Computed values

1. O⁻ formation from gaseous YOBr by electron-induced ion-pair dissociation, leaving YBr⁺: r2SCAN-D4//ωB97X-D3(BJ) (remark: not checked against measurements) 0 K thermochemical limit for the reaction 11.87 eV
2. the gas-phase ion-pair formation e⁻ + MoCp2(NH2) → MoCp(NH2)⁺ + Cp⁻ + e⁻: B2GP-PLYP-D3(BJ)//ωB97X-D3(BJ) (remark: not checked against measurements) 0 K thermochemical limit for the reaction 7.91 eV
3. gas-phase dissociative ionization e⁻ + FeMe → Fe + CH3⁺ + 2 e⁻: CCSD(T)//ωB97X-D3(BJ) (remark: not checked against measurements; spin-contaminated) 0 K thermochemical limit for the reaction 11.50 eV
4. the gas-phase dissociative ionization e⁻ + Se(NH2)(OiPr) → Se(NH2) + OiPr⁺ (rearranged) + 2 e⁻: PBE0-D3(BJ)//ωB97X-D3(BJ) (remark: not checked against measurements) 0 K thermochemical limit for the reaction 7.82 eV
5. dissociative ionisation of gas-phase H2O2 by electron impact, giving OH⁺, neutral OH and 2 outgoing electrons, parent molecule: hydrogen peroxide: r2SCAN-D4//ωB97X-D3(BJ) 0 K thermochemical limit for the reaction 14.92 eV
6. the gas-phase dissociative electron attachment e⁻ + AlCl(NCO) → AlCl⁻ + NCO: CCSD(T)//ωB97X-D3(BJ) (remark: not checked against measurements) 0 K thermochemical limit for the reaction 2.99 eV
7. gas-phase dissociative ionization e⁻ + BH2(OtBu) → BH(OtBu) + H⁺ + 2 e⁻: r2SCAN-D4//ωB97X-D3(BJ) (remark: not checked against measurements) 0 K thermochemical limit for the reaction 17.76 eV
8. gas-phase dissociative electron attachment e⁻ + BMe2(NCO) → BMe(NCO)⁻ + CH3: PBE0-D3(BJ)//ωB97X-D3(BJ) (remark: not checked against measurements) 0 K thermochemical limit for the reaction 3.83 eV
9. gas-phase dissociative ionization e⁻ + GaMe(hfac) → Ga(hfac)⁺ + CH3 + 2 e⁻, hfac: hexafluoroacetylacetonato: r2SCAN-D4//ωB97X-D3(BJ) (remark: not checked against measurements) 0 K thermochemical limit for the reaction 10.31 eV
10. the gas-phase ion-pair formation e⁻ + Ru(Me-amd)2(CO)2 → Ru(Me-amd)2(CO)⁻ (rearranged) + CO⁺ + e⁻, Me-amd: N,N'-dimethylacetamidinato: r2SCAN-D4//ωB97X-D3(BJ) (remark: not checked against measurements) 0 K thermochemical limit for the reaction 15.00 eV
11. gas-phase electron-impact dissociative ionization MoO2Cl2(AsH3) + e⁻ → Cl⁺ + MoO2Cl(AsH3) + 2e⁻: B2GP-PLYP-D3(BJ)//ωB97X-D3(BJ) (remark: not checked against measurements) 0 K thermochemical limit for the reaction 16.48 eV
12. dissociative attachment of a free electron to HSCH2CH2SH (gas phase, products HSCH2CH2S⁻ and H), parent molecule: 1,2-ethanedithiol: B2GP-PLYP-D3(BJ)//ωB97X-D3(BJ) (remark: not checked against measurements) 0 K thermochemical limit for the reaction 1.33 eV
13. the gas-phase dissociative electron attachment e⁻ + CH2(SiH3)2 → CH2SiH3⁻ + SiH3, parent molecule: 1,3-disilapropane: PBE0-D3(BJ)//ωB97X-D3(BJ) (remark: not checked against measurements) 0 K thermochemical limit for the reaction 2.68 eV
14. gas-phase dissociative electron attachment e⁻ + SiEt3Cl → SiEt2Cl + C2H5⁻: B2GP-PLYP-D3(BJ)//ωB97X-D3(BJ) (remark: not checked against measurements) 0 K thermochemical limit for the reaction 4.05 eV
15. gas-phase dissociative electron attachment e⁻ + HfCl3(NEtMe) → HfCl2(NEtMe)⁻ + Cl: ωB97M-V//ωB97X-D3(BJ) (remark: not checked against measurements) 0 K thermochemical limit for the reaction 4.51 eV
16. fragmentation of a free Ag(O2CH) molecule into Ag⁺ + O2CH⁻ by inelastic electron scattering: ωB97M-V//ωB97X-D3(BJ) (remark: not checked against measurements) 0 K thermochemical limit for the reaction 7.06 eV